DFT results

SiO₂ with an underlying Si₃N₄ layer, interstitial O (charge -2; 0.8 Å into the amorphous SiO2 from the interface; nearest its centre are O at 0.0 Å, Si at 1.6 Å and Si at 1.7 Å) in a stack | PBEsol on HSE06 geometries (remark: atoms' shifts narrowly missed their lab check; one small model of the interface; atoms move off their sites) | initial-state O 1s binding energy shift due to the defect, for a single atom 3.2 Å from the defect centre -1.22 eV | initial-state O 1s binding energy shift due to the defect, for a single atom 3.5 Å from the defect centre -0.82 eV | initial-state Si 2p binding energy shift due to the defect, for a single atom 3.7 Å from the defect centre -0.77 eV | initial-state O 1s binding energy shift due to the defect, for a single atom 3.7 Å from the defect centre -1.28 eV
ZrO₂/SiO₂ (IL)/Si(001), Si dangling bond (backed by three Si) (charge 0; spin moment 1 μB; 0.6 Å into the Si from the Si/SiO2 interface at the channel's upper face; nearest its centre are Si at 0.0 Å, Si at 2.3 Å and Si at 2.4 Å) in a stack | PBEsol on HSE06 geometries (remark: atoms' shifts narrowly missed their lab check; one small model of the interface) | initial-state O 1s binding energy shift due to the defect, for a single atom 4.4 Å from the defect centre 0.00 eV
monoclinic HfO₂(010) film with W(110) top and bottom electrodes and 5.6 × 10¹⁴ cm⁻² of extra oxygen, O vacancy (1.9 Å into the monoclinic HfO2(010) from the electrode's outer plane; nearest its centre are Hf at 2.0 Å, Hf at 2.0 Å and W at 2.0 Å) in a stack | PBEsol on r2SCAN geometries (remark: atoms' shifts narrowly missed their lab check; one small model of the interface) | initial-state O 1s binding energy shift due to the defect, for a single atom 2.9 Å from the defect centre 0.15 eV | initial-state W 4f binding energy shift due to the defect, for a single atom 3.0 Å from the defect centre 0.07 eV | defect-induced O 1s XPS binding energy shift in the initial-state approximation, averaged over 2 atoms located 3.1 Å from the center of the defect 0.04 eV | initial-state W 4f core-level shift (CLS) in binding energy due to the defect for a single atom at 3.2 Å from its centre (lower in value of 2 inequivalent sites there) 0.06 eV | defect-induced W 4f XPS binding energy shift in the initial-state approximation for the one atom of the higher-valued of 2 types located 3.2 Å from the center of the defect 0.13 eV | defect-induced O 1s XPS binding energy shift in the initial-state approximation, averaged over 2 atoms located 3.3 Å from the center of the defect -0.03 eV
SiO₂/Si₀.₇₅Ge₀.₂₅(110) system with the in-plane lattice parameter fixed to that of Si, Si dangling bond (backed by three Si, a centre of the Pb family) (charge -1; 0.5 Å into the Si0.75Ge0.25 from the interface; nearest its centre are Si at 0.0 Å, Si at 2.3 Å and Si at 2.3 Å) in a stack | PBEsol on HSE06 geometries (remark: atoms' shifts narrowly missed their lab check; one small model of the interface) | initial-state O 1s binding energy shift due to the defect, for a single atom 3.6 Å from the defect centre -0.29 eV | defect-induced initial-state Si 2p binding-energy shift averaged over 3 atoms 3.8 Å from the defect center (lower-valued of 2 site types at that distance) -0.37 eV | defect-induced Si 2p XPS binding energy shift in the initial-state approximation for the one atom of the higher-valued of 2 types located 3.8 Å from the center of the defect -0.32 eV | initial-state Ge 2p binding energy shift due to the defect, for a single atom 3.8 Å from the defect centre -0.33 eV | initial-state Si 2p binding energy shift due to the defect, for a single atom 3.9 Å from the defect centre -0.30 eV | initial-state O 1s binding energy shift due to the defect, for a single atom 3.9 Å from the defect centre -0.31 eV
a-Al₂O₃ on a-InGaZn₄O₇, O vacancy (charge +2; 1.4 Å into the amorphous InGaZn4O7 from the interface; nearest its centre are O at 2.1 Å, In at 2.3 Å and In at 2.4 Å) in a stack | PBEsol on HSE06 geometries (remark: atoms' shifts narrowly missed their lab check; one small model of the interface) | initial-state O 1s binding energy shift due to the defect, for a single atom 2.8 Å from the defect centre 0.71 eV | initial-state O 1s binding energy shift due to the defect, for a single atom 3.0 Å from the defect centre 0.67 eV | initial-state O 1s core-level shift (CLS) in binding energy due to the defect for a single atom at 3.2 Å from its centre (lower in value of 2 inequivalent sites there) 0.44 eV | defect-induced O 1s XPS binding energy shift in the initial-state approximation for the one atom of the higher-valued of 2 types located 3.2 Å from the center of the defect 0.65 eV | initial-state Al 2p binding energy shift due to the defect, for a single atom 3.3 Å from the defect centre 0.51 eV | defect-induced initial-state O 1s binding-energy shift averaged over 2 atoms 3.4 Å from the defect center (lower-valued of 2 site types at that distance) 0.45 eV
amorphous Al2O3 on amorphous SiO2, O vacancy with added 2 H (charge 0; 1.3 Å into the amorphous Al2O3 from the interface; nearest its centre are H at 0.8 Å, H at 1.2 Å and Al at 1.5 Å) in a stack | PBEsol on HSE06 geometries (remark: atoms' shifts narrowly missed their lab check; one small model of the interface) | initial-state O 1s core-level shift (CLS) in binding energy due to the defect for a single atom at 2.6 Å from its centre (lower in value of 2 inequivalent sites there) 0.10 eV | defect-induced O 1s XPS binding energy shift in the initial-state approximation for the one atom of the higher-valued of 2 types located 2.6 Å from the center of the defect 0.16 eV | initial-state O 1s binding energy shift due to the defect, for a single atom 2.7 Å from the defect centre -0.17 eV | initial-state O 1s binding energy shift due to the defect, for a single atom 2.8 Å from the defect centre -0.11 eV | initial-state O 1s binding energy shift due to the defect, for a single atom 2.9 Å from the defect centre 0.14 eV | initial-state O 1s core-level shift (CLS) in binding energy due to the defect for a single atom at 3.2 Å from its centre (lower in value of 2 inequivalent sites there) -0.37 eV
HfO₂/SiO₂ (IL)/Si(001), O vacancy (charge 0; 0.9 Å into the amorphous SiO2 from the SiO2/HfO2 interface nearest the channel's upper face; nearest its centre are O at 2.4 Å, Hf at 2.5 Å and O at 2.5 Å) in a stack | PBEsol on HSE06 geometries (remark: atoms' shifts narrowly missed their lab check; one small model of the interface; includes a wider rearrangement of the stack; its carriers may lie in a trap of the stack's own; atoms move off their sites; a lower structure may be missing) | initial-state O 1s binding energy shift due to the defect, for a single atom 2.4 Å from the defect centre 0.30 eV | initial-state Hf 4f binding energy shift due to the defect, for a single atom 2.5 Å from the defect centre 0.22 eV | initial-state O 1s binding energy shift due to the defect, for a single atom 2.5 Å from the defect centre 0.19 eV | initial-state O 1s binding energy shift due to the defect, for a single atom 2.8 Å from the defect centre -0.13 eV | initial-state Si 2p binding energy shift due to the defect, for a single atom 3.0 Å from the defect centre 0.12 eV | initial-state O 1s binding energy shift due to the defect, for a single atom 3.0 Å from the defect centre 0.18 eV
TaN(001)/monoclinic HfO₂(001)/TaN(001), Al on Hf's site (3.2 Å into the monoclinic HfO2(001) from the electrode's outer plane; nearest its centre are Al at 0.0 Å, O at 1.8 Å and O at 1.8 Å) in a stack | PBEsol on r2SCAN geometries (remark: atoms' shifts narrowly missed their lab check; one small model of the interface; the stack has a lower, rebuilt form; includes a wider rearrangement of the stack; atoms move off their sites) | initial-state O 1s core-level shift (CLS) in binding energy due to the defect for a single atom at 1.8 Å from its centre (lower in value of 2 inequivalent sites there) -0.23 eV | defect-induced O 1s XPS binding energy shift in the initial-state approximation for the one atom of the higher-valued of 2 types located 1.8 Å from the center of the defect 0.04 eV | initial-state O 1s binding energy shift due to the defect, for a single atom 1.9 Å from the defect centre -0.18 eV | initial-state Hf 4f binding energy shift due to the defect, for a single atom 2.8 Å from the defect centre -0.52 eV | initial-state O 1s binding energy shift due to the defect, for a single atom 3.0 Å from the defect centre -0.32 eV | initial-state Hf 4f binding energy shift due to the defect, for a single atom 3.2 Å from the defect centre -0.15 eV
amorphous SiO2 on amorphous InGaZnO4 (model 2), Ga vacancy with added H (charge 0; 1.3 Å into the amorphous InGaZnO4 from the interface; nearest its centre are O at 0.9 Å, H at 1.1 Å and In at 1.6 Å) in a stack | PBEsol on HSE06 geometries (remark: atoms' shifts narrowly missed their lab check; one small model of the interface; includes a wider rearrangement of the stack; atoms move off their sites) | initial-state O 1s binding energy shift due to the defect, for a single atom 0.9 Å from the defect centre 0.07 eV | initial-state In 3d binding energy shift due to the defect, for a single atom 1.6 Å from the defect centre -0.55 eV | initial-state O 1s binding energy shift due to the defect, for a single atom 2.4 Å from the defect centre 0.39 eV | initial-state O 1s binding energy shift due to the defect, for a single atom 2.5 Å from the defect centre -0.06 eV | initial-state O 1s binding energy shift due to the defect, for a single atom 2.6 Å from the defect centre 0.06 eV | initial-state Zn 2p core-level shift (CLS) in binding energy due to the defect for a single atom at 2.9 Å from its centre (lower in value of 2 inequivalent sites there) -0.61 eV
a-ZrO₂ on a-Al₂O₃, O vacancy (charge -1; spin moment 1 μB; 0.1 Å into the amorphous Al2O3 from the interface; nearest its centre are Al at 1.7 Å, Zr at 2.0 Å and Zr at 2.2 Å) in a stack | PBEsol on HSE06 geometries (remark: atoms' shifts narrowly missed their lab check; one small model of the interface) | change in O 1s binding energy on introducing the defect (initial-state model, single-atom value, 2nd highest among 3 kinds of site 3.0 Å from the defect centre) -0.28 eV | initial-state O 1s binding-energy shift caused by the defect (mean over 2 atoms 3.0 Å from the defect's centre, the highest in value of 3 sorts there) -0.21 eV | initial-state O 1s core-level shift (CLS) in binding energy due to the defect for a single atom at 3.1 Å from its centre (lower in value of 2 inequivalent sites there) -0.28 eV | defect-induced O 1s XPS binding energy shift in the initial-state approximation for the one atom of the higher-valued of 2 types located 3.1 Å from the center of the defect -0.10 eV | initial-state O 1s binding energy shift due to the defect, for a single atom 3.3 Å from the defect centre -0.32 eV | initial-state O 1s core-level shift (CLS) in binding energy due to the defect for a single atom at 3.4 Å from its centre (lower in value of 2 inequivalent sites there) -0.24 eV
a-HfO₂ on a-Al₂O₃, interstitial H (charge +1; 0.7 Å into the amorphous HfO2 from the interface; nearest its centre are H at 0.0 Å, O at 1.0 Å and O at 1.6 Å) in a stack | PBEsol on HSE06 geometries (remark: atoms' shifts narrowly missed their lab check; one small model of the interface; includes a wider rearrangement of the stack) | change in O 1s binding energy on introducing the defect (initial-state model, single-atom value, highest among 3 kinds of site 3.1 Å from the defect centre) 0.25 eV | initial-state O 1s core-level shift (CLS) in binding energy due to the defect for a single atom at 3.2 Å from its centre (lower in value of 2 inequivalent sites there) -0.15 eV | defect-induced O 1s XPS binding energy shift in the initial-state approximation for the one atom of the higher-valued of 2 types located 3.2 Å from the center of the defect 0.13 eV | initial-state Al 2p binding energy shift due to the defect, for a single atom 3.5 Å from the defect centre 0.11 eV
TiN(001)/a-SiO₂/TiN(001) stack with 1.7 extra O atoms per nm², Al on N's site (2.0 Å into the amorphous SiO2 from the electrode's outer plane; nearest its centre are Al at 0.0 Å, O at 1.8 Å and O at 1.8 Å) in a stack | PBEsol on r2SCAN geometries (remark: atoms' shifts narrowly missed their lab check; one small model of the interface; atoms move off their sites) | initial-state O 1s core-level shift (CLS) in binding energy due to the defect for a single atom at 1.8 Å from its centre (lower in value of 2 inequivalent sites there) 0.71 eV | defect-induced O 1s XPS binding energy shift in the initial-state approximation for the one atom of the higher-valued of 2 types located 1.8 Å from the center of the defect 0.88 eV | initial-state Ti 2p binding energy shift due to the defect, for a single atom 2.8 Å from the defect centre -0.82 eV | initial-state Ti 2p binding energy shift due to the defect, for a single atom 3.0 Å from the defect centre -0.18 eV | initial-state Ti 2p binding energy shift due to the defect, for a single atom 3.1 Å from the defect centre -0.75 eV | initial-state Si 2p binding energy shift due to the defect, for a single atom 3.1 Å from the defect centre 0.54 eV